{"formula": "W3MoSi8", "sg": "P2/m", "case": "neutral W vacancy (site 1 of 2), 24-atom cell", "xc": "PBEsol", "electronic DOS in a window of about ±0.4 eV centered on the Fermi energy [states/eV per atom]": 0.115}
{"formula": "tetragonal WReO₆", "sg": "P4/mmm, tetragonal", "case": "substitutional Nb on the W site, 1 in 4", "xc": "PBE", "substitutional energy [eV]": -0.83}
{"formula": "face-centered cubic indium", "xc": "PBE", "electronic DOS in a window of about ±0.2 eV centered on the Fermi energy [states/eV per atom]": 0.427, "average v_F [10⁵ m/s]": 15.27}
{"formula": "CsCl-type iron monoaluminide(110) slab", "case": "4.0 Å film", "xc": "LDA", "electronic DOS in a window of about ±0.2 eV centered on the Fermi energy [states/eV per atom]": 1.085, "spin polarisation of the electronic states near the Fermi level [%]": -56.96, "maximum local spin moment [μB]": 1.868}
{"formula": "hexagonal SrAlSi(11-20) slab", "sg": "P-6m2, hexagonal", "case": "10.6 Å film", "xc": "r2SCAN+D4", "E_vac − E_F [eV]": 3.68}
{"formula": "CuPt-ordered GaInAs₂(11-20) slab", "case": "4.2 Å film", "xc": "PBEsol", "ionization potential [eV]": 5.21}
{"formula": "La4Hf3O12", "sg": "R-3", "xc": "PBE", "hole effective mass m_h* harmonically averaged over directions [m_e]": 1.121}
{"formula": "rhombohedral Co₃PdGeSi₃", "sg": "R3, rhombohedral", "case": "substitutional Pb on the Ge site, 1 in 4", "xc": "PET-OMat-S (machine-learned potential)", "substitutional energy [eV]": 2.37}
{"formula": "Ge4Si3C", "sg": "P3m1", "case": "Ga substituting for Ge (site 3 of 4), 1 in 16", "xc": "PBEsol", "electronic DOS in a window of about ±0.4 eV centered on the Fermi energy [states/eV per atom]": 0.140}
{"formula": "tetragonal Li₂BrCl", "sg": "P4/mmm, tetragonal", "xc": "PBEsol", "one-third of the trace of the high-frequency dielectric tensor": 3.307, "directionally averaged long-wavelength refractive index": 1.819, "refractive index difference n_e − n_o": -0.008}
{"formula": "Sn4GeSi3", "sg": "R3m", "case": "B substituting for Si (next to 3 Ge and 1 Si), under +1% of biaxial strain in the (0001) plane, 1 in 12", "xc": "r2SCAN", "electronic DOS in a window of about ±0.4 eV centered on the Fermi energy [states/eV per atom]": 0.133}
{"formula": "Zr2Au", "sg": "I4/mmm", "case": "(100) surface, 5.0 Å film", "xc": "r2SCAN+rVV10", "electronic DOS in a window of about ±0.2 eV centered on the Fermi energy [states/eV per atom]": 1.350}
{"formula": "MoAl5", "sg": "P6322", "case": "neutral Al-on-Mo antisite, 48-atom cell, Mo-rich", "xc": "AM05", "remark": "doubtful: it includes the strain energy of another functional's geometry", "formation enthalpy [eV]": 2.73}
{"formula": "Mg4ZnO5", "sg": "I4/m", "case": "(110) surface, 4.7 Å film", "xc": "PBE", "remark": "doubtful: it includes the strain energy of another functional's geometry", "E_surf [J/m^2]": 1.74}
{"formula": "trigonal HfNbN₂(11-20) slab", "sg": "P-3m1, trigonal", "case": "7.5 Å film", "xc": "LDA", "electronic DOS in a window of about ±0.2 eV centered on the Fermi energy [states/eV per atom]": 0.692}
{"formula": "cubic LiCa₃", "sg": "Pm-3m, cubic", "xc": "PBE", "remark": "doubtful: it includes the strain energy of another functional's geometry", "mixing energy relative to Ca and Li in the Fm-3m structure [meV atom⁻¹]": 45.28}
{"formula": "trigonal SnSi₂Ge₃(11-20) slab", "sg": "P3m1, trigonal", "case": "6.1 Å film, hydrogen-capped", "xc": "r2SCAN", "ionization potential [eV]": 4.83}
{"formula": "tetragonal CoPdNi(100) slab", "sg": "I4mm, tetragonal", "case": "5.3 Å film", "xc": "PBE", "avg. NN distance r_NN [angstrom]": 2.417, "film thickness (nucleus to nucleus) [angstrom]": 3.813, "min. internuclear distance [angstrom]": 2.263}
{"formula": "rhombohedral Li₄TaNb₃O₁₂", "sg": "R3, rhombohedral", "xc": "PBEsol", "remark": "doubtful", "effective mass of electrons [m_e]": 1.28}
{"formula": "silicon-I(111) slab", "case": "9.4 Å film, hydrogen-capped", "xc": "PBEsol", "surface formation energy with respect to the bulk and H₂ molecules [J/m^2]": 0.159}
{"formula": "cubic lithium antimonide(110) slab", "case": "11.5 Å film", "xc": "PBEsol", "ionization potential [eV]": 4.00, "measured": "Li3Sb (α, Na3As type, P63/mmc): ionisation energy = 3.9 eV (photoemissive threshold)"}
{"formula": "rhombohedral Ga₄C", "sg": "R-3m, rhombohedral", "case": "neutral Ga vacancy (4-fold site), 30-atom cell", "xc": "PBE", "electronic DOS in a window of about ±0.4 eV centered on the Fermi energy [states/eV per atom]": 0.301}
{"formula": "rhombohedral BaSrF₄(11-20) slab", "sg": "R-3m, rhombohedral", "case": "8.6 Å film", "xc": "PBE", "conduction band minimum below the vacuum level [eV]": 0.96}
{"formula": "trigonal GaSc₂N₃(10-10) slab", "sg": "P-3m1, trigonal", "case": "10.9 Å film", "xc": "PBE", "avg. NN distance r_NN [angstrom]": 2.064, "film thickness (nucleus to nucleus) [angstrom]": 9.827, "min. internuclear distance [angstrom]": 1.909}